gas-phase dissociation Rh(C5Me5)(C2H4) → Rh(C5Me5) + C2H4 | ωB97M-V//ωB97X-D3(BJ) (remark: not checked against measurements) | ΔE_diss(0 K): 1.91 eV
dissociation of WH₄ into WH₃ and H in the gas phase | r2SCAN-D4//ωB97X-D3(BJ) (remark: not checked against measurements) | ΔE_diss(0 K): 2.94 eV
Pca2_1 HfO₂ (001) slab in vacuum (8 cation layers), polar axis c, with 1 × (F⁻ added on the positive face and O replaced by F on the negative face) per 26 Å² cell | r2SCAN+rVV10 (remark: not checked against measurements) | average nearest-neighbour bond length in cation plane 7 starting from the polarisation's positive face: 2.133 angstrom | average nearest-neighbour bond length in cation plane 8 starting from the polarisation's positive face: 2.086 angstrom
Mo3Al (Pm-3n), off-center C on Al's site | RPBE (remark: not checked against measurements) | relative formation energy of C (most stable site = 0) under extreme Mo-rich conditions, at which a native defect forms at no energy cost: 0.29 eV | relative formation energy of C (most stable site = 0) under extreme Al-rich conditions, at which a native defect forms at no energy cost: 2.17 eV | formation energy above that of the most favorable C site, for chemical potentials at the middle of their allowed range: 1.23 eV
decomposition step of surface-bound cyclic CCHCH(O)CHCHCH to cyclic CCCH(O)CHCHCH plus adsorbed H on Rh(211) | r2SCAN+rVV10//rev-vdW-DF2 (remark: the same calculation in rev-vdW-DF2 missed its lab check; the slab's lower magnetic state isn't used) | E_a from the adsorbed reactant: 0.26 eV
gaseous AuF2⁻, singlet, anion of: gold difluoride | ωB97X-D3(BJ) | stockholder (Hirshfeld) charge on Au: -0.03 e | Hirshfeld charge q(F) per atom: -0.48 e
Hf-substituted rutile TiO₂ (1 Hf_Ti per 8-f.u. cell), (101) film clamped to the lattice of SnO2, space group P1, the ideal rutile cell's axes, single domain at 0 K and fixed strain | r2SCAN+rVV10 with its own Born charges and ε∞ (remark: this method missed its lab check; for one orientation of the dopants; the cell is polar, so this may be a frozen ferroelectric's response; undoped rutile TiO2 comes out much too soft) | ε_a(0): 94.1 | static κ along the b axis: 98.4 | ε_c(0): 173
La in place of Hf paired with a vacancy of O at the 180° domain wall on (100) in polar orthorhombic (Pca21) HfO2, with the tetragonal pattern kept and the polar layers in register, charge +1, defect at (0.5, 0, 0.5) and (0.25, -0.25, 0.25) of the non-polar parent's cell, 3-fold O site, one defect per 51 Å² of wall | LDA on r2SCAN+rVV10 geometries (remark: not checked against measurements; the defect changes its form as the wall passes; uncorrected for its images' field, which can attract the wall) | abs(ΔE) between the two domains: 0.871 eV
the gas-phase dissociative ionization e⁻ + GaMe2(OSiMe3) → GaMe(OSiMe3)⁺ + CH3 + 2 e⁻ | ωB97M-V//ωB97X-D3(BJ) (remark: not checked against measurements) | thermodynamic threshold (T = 0 K): 9.48 eV
the aqueous cleavage of the Si-O bond of SiF3-OAs(OH)2 (a cluster model of arsenic-doped oxide) by OH⁻, 3 further explicit waters, etchant at 1 mol/L, an alternative to the lowest path found, associative path | ωB97M-V/C-PCM//B3LYP-D4 (remark: this method missed its lab check) | ΔG‡ at 25 °C (maximum rise in G from the reactants or any prior minimum): 76.2 kJ mol⁻¹
otherwise bare Si(001)-2×1 with a single-atomic-layer Ge termination, reaction SiH3* → SiH2* + H* (decomposition of an adsorbed fragment; the group's H moves to a surface Ge atom that is three or more bonds from its site, and its Si atom bonds to a surface Ge atom that is two bonds from its site) at the two atoms of one dimer (Ge-SiH3 and Ge-H), 2.36 nm² cell | HSE06-D3(BJ)//r2SCAN+rVV10 (remark: r2SCAN+rVV10 missed its lab check on barriers; a state with two lone dangling bonds may have a lower, spin-polarized form) | forward reaction barrier, E_a,fwd: 1.48 eV | energy barrier of the reverse step: 1.30 eV
amorphous Si₃N₄ with NH₂ and NH (rearranged, 5.2 HCl adsorbed per nm²), removal of one surface atom as NH3(g), 1.16 nm² cell | HSE06//r2SCAN+rVV10 (remark: not checked against measurements; a rebuilt layer, which a real surface needn't reach; an upper bound; one patch of a glass that a learned potential made) | E_rem, lowest value among the sites found, any ligands sourced from the surface: 1.20 eV